DFT results

We ran DFT (r2SCAN) on Sr2Au2Zn3Si3 [C2] (remark: doubtful: the cell and its end members may not have kept one structure) and found that its mixing enthalpy with respect to I4mm SrAuZn3 and I4mm SrAuSi3 is 13.09 meV atom⁻¹.